Computed values

* bcc W(110) with a single Al adatom per supercell, surface area per cell: 114 Å²: PBEsol + SOC + Boltzmann transport (remark: the same calculation in r2SCAN missed its lab check) surface diffuseness 1 − p (0 = fully specular) 0.365, ⟨Δρ·d⟩ per surface, average over current directions, thick film 5.76 μΩ cm nm, surface-scattering contribution to the resistivity–thickness product per surface, thick-film limit, current along [001] 6.74 μΩ cm nm, surface-scattering contribution to the resistivity–thickness product per surface, thick-film limit, current along [1-10] 4.78 μΩ cm nm, diffuse surface scattering cross section per defect 33.9 Å², defect-induced increase in the resistivity-thickness product, scaled to a defect density of 1 nm⁻² 5.34 μΩ cm nm
* Ca atom inserted into amorphous SiO2, charge state +2, averaged over cells: DFT-r2SCAN (remark: not checked against measurements; a learned potential made the glass) Em for migration 10 Å away from the lowest-energy site 1.02 eV
* gaseous Cu(hfac)(vtms), hfac: hexafluoroacetylacetonato, vtms: vinyltrimethylsilane: PBE0-D3(BJ) Cu-O bond length (central atom to ligand) 1.941 Å, shortest Cu-C distance, centre to ligand 1.976 Å, r_max(Cu–C), central atom to ligand 1.983 Å, intrinsic atomic orbital charge on the central Cu 0.91 e, net Bader charge on the Cu center 0.77 e
* gas-phase ion-pair process e⁻ + ReO(OH) → ReO⁺ + OH⁻ + e⁻: ωB97M-V//ωB97X-D3(BJ) (remark: not checked against measurements; a ground state's spin is unsure) thermodynamic threshold energy at 0 K 11.96 eV
* non-crystalline SiO2 with 4.1 surface OH groups per square nanometer, MoOF4 adsorbed, 1.45 nm² supercell: ωB97M-V//r2SCAN+rVV10 (remark: not checked against measurements; one patch of a glass that a learned potential made; the slab has a lower form) non-dissociative adsorption energy (negative if bound) -1.02 eV
* fluorinated (-111)-oriented slab of monoclinic HfO2 with 18.3 × 10¹⁴ fluorine atoms per cm², reaction Hf* + 4 F* + 2 CO(g) → Hf vacancy + HfF4(CO)2(g) at a top Hf atom (originally bonded to already come out onto the surface, 6.3 Å from its site, and has 6 F), rebuilt surface geometry, in-plane cell area 1.31 nm²: rev-vdW-DF2//r2SCAN+rVV10 (remark: not checked against measurements; the surface has many rebuilt forms, and lower ones may exist; the surface is metastable, as it has a lower form) ΔE_rxn per atom removed (overall reaction) 1.75 eV
* cleavage of the Ga–As bond by H3PO4 in water for the Ga(OH)2(H2O)-AsH2 cluster model of GaAs, 4 additional explicit water molecules, 1 M etchant, pathway in which the metal first binds the incoming group: ωB97M-V/SMD//B3LYP-D4 (remark: this method missed its lab check; includes the metal's uptake of water; the metal may hold too few waters) relative Gibbs energy of the post-reaction complex (25 °C, separated reactants as zero) -12.5 kJ mol⁻¹
* an O vacancy holding two H in amorphous In-Ga-Zn oxide (In:Ga:Zn = 1:1:2), 8 sampled sites that can trap electrons, Fermi level at the conduction band minimum: DFT-HSE06 (remark: a learned potential made the glass; not checked against measurements) fraction of sites with stable charge state +2 88 %, fraction of sites with stable charge state 0 12 %
* Si-doped t-Hf0.5Zr0.5O2 (P42/nmc, 18.8% Si on cation sites), relaxed lattice parameters and positions (zero stress), one Hf13Zr13Si6O64 SQS, no configurational averaging: r2SCAN+rVV10 (remark: this method missed its lab check; the tetragonal cell is distorted, and is tetragonal only on average; the cell is held, and may deform if free) direction-averaged clamped-strain static permittivity 24.8, lowest principal clamped static permittivity ε^S 19.1, intermediate principal static dielectric constant (strain-clamped) 22.6, largest principal static relative permittivity ε^S 32.9
* sublimation reaction 2 Cu(OAc)(s) → Cu2C4H6O4(g), 1D chain structure, P21/m, 4 f.u. per primitive cell: r2SCAN+rVV10//rev-vdW-DF2 (remark: the same calculation in rev-vdW-DF2 missed its lab check on differences between like compounds; a free molecule has an imaginary mode) electronic energy change on sublimation (no vibrational terms) 168.8 kJ mol⁻¹, subl. enthalpy (298 K) 162.9 kJ mol⁻¹
* gaseous GaBr3(SMe2), name: tribromo(dimethyl sulfide)gallium: ωB97X-D3(BJ) Ga partial atomic charge (Hirshfeld) 0.30 e, min. signed Hirshfeld charge on one Br atom -0.22 e, most positive Hirshfeld charge on a single Br atom -0.21 e, Hirshfeld charge on the dimethyl sulfide ligand 0.34 e
* otherwise clean 2×1-reconstructed Si(001) under an in-plane strain of +3.0%, reaction SiH2Cl* → SiHCl* + H* (decomposition of an adsorbed fragment; the group's H moves to a surface Si atom that is three or more bonds from its site, and its Si atom bonds to a surface Si atom that is two bonds from its site) at the two atoms of one dimer (Si-SiH2Cl and Si-Cl), 2.51 nm² surface cell: rev-vdW-DF2//r2SCAN+rVV10 (remark: not checked against measurements; a bare dimer is flat rather than buckled in some state; on this stretched face a flat dimer may be lower) energy of the products relative to the reactants -0.78 eV, reaction energy to the product at the most stable site found -0.64 eV